With HSE, we obtain for Mo3Rh5 in Amm2 an average DOS within approximately ±0.4 eV of the Fermi level of 0.547 states/eV per atom.
With PBEsol+SOC, we obtain for YURh4B4C2 in Cmmm an average DOS within approximately ±0.4 eV of the Fermi level of 0.628 states/eV per atom, a maximum site-projected spin moment of 1.130 Bohr magnetons, a maximum absolute site-resolved orbital moment m_orb of 1.896 Bohr magnetons and an alloy formation enthalpy from the I4/mmm parent compounds URh2B2C and YRh2B2C of -2.334 meV per atom.
Calculations on substitutional tantalum on the yttrium site (Ta(Y)) (3-fold site) in Y5Ir2Ga in Fmmm (1 of 20 replaced) with r²SCAN yield an average DOS within approximately ±0.4 eV of the Fermi level of 0.872 states/eV per atom.
With BEEF-vdW, we obtain for TaWMoCo9 in R3m an average DOS within approximately ±0.4 eV of the Fermi level of 0.989 states/eV per atom.
Calculations on Br substituting for Te in PdTe2 in P-3m1 (1 in 18) with r²SCAN yield an average DOS within approximately ±0.4 eV of the Fermi level of 0.453 states/eV per atom.
With GGA-PBEsol, we obtain for V3Co13 in Amm2 (remark: doubtful) an average DOS within approximately ±0.4 eV of the Fermi level of 1.284 states/eV per atom, a spin polarisation near the Fermi level of -23.86 % and a maximum site-projected spin moment of 1.358 Bohr magnetons.
With r²SCAN, we obtain for a neutral Cu-on-Pd antisite (next to 6 Cu and 6 Pd) in Pd5Cu4 in I4/mmm (27-atom cell) an average DOS within approximately ±0.4 eV of the Fermi level of 0.785 states/eV per atom.
Calculations on substitutional germanium on the carbon site (Ge(C)) in Mg2Rh6C in Fm-3m (1 of 4 replaced) with HSE yield an average DOS within approximately ±0.4 eV of the Fermi level of 0.602 states/eV per atom.
With WC, we obtain for substitutional strontium on the calcium site (Sr(Ca)) in Ca2YCu4Ge4 in C2/m (1 of 6 replaced) an average DOS within approximately ±0.4 eV of the Fermi level of 0.424 states/eV per atom.
Calculations on a neutral gold-on-tin antisite (Au(Sn)) (site 3 of 3) in Ni2Au3CuSn6 in P-3m1 (supercell size: 36 atoms) with HSE12s yield an average DOS within approximately ±0.4 eV of the Fermi level of 0.316 states/eV per atom.
With HSE03, we obtain for Ge substituting for O (3-fold site) in CaCu2O3 in Pmmn (1 in 24) an average DOS within approximately ±0.4 eV of the Fermi level of 0.079 states/eV per atom.
With AM05, we obtain for V3Ga2N in P4_132 an average DOS within approximately ±0.4 eV of the Fermi level of 0.649 states/eV per atom.
With r²SCAN, we obtain for Hf substituting for Zr in Zr2PbO2 in I4/mmm (25% Hf) an average DOS within approximately ±0.4 eV of the Fermi level of 0.411 states/eV per atom.
With r²SCAN+D3(BJ), we obtain for YRu6As4 in P-6m2 (remark: doubtful: the average over energy may be far from the value at the Fermi level itself, and can even change the other way) an average DOS within approximately ±0.4 eV of the Fermi level of 0.504 states/eV per atom.
Calculations on CrAl8 in I4/mmm with r²SCAN+rVV10 yield an average DOS within approximately ±0.4 eV of the Fermi level of 0.438 states/eV per atom, a spin polarisation near the Fermi level of 7.29 % and a maximum site-projected spin moment of 3.191 Bohr magnetons.
With r²SCAN, we obtain for substitutional lutetium on the yttrium site (Lu(Y)) in YIr2GaSi in P4/nmm (1 of 8 replaced) an average DOS within approximately ±0.4 eV of the Fermi level of 0.436 states/eV per atom.